First-principles data

Q: What does r²SCAN+rVV10 give for antiferrodistortive strontium titanate (+3.6% shear strain between [110] and [001])?
A: The energy difference ΔE with respect to the unstrained lattice is 5.366 meV atom⁻¹ and the σ_shear is 4.181 GPa.

Q: What does r²SCAN give for MgCd3Te4 in P3m1 (+2% uniaxial strain along [1-100])?
A: The energy difference ΔE with respect to the unstrained lattice is 1.669 meV atom⁻¹ and the uniaxial stress σ (positive in tension) is 0.777 GPa.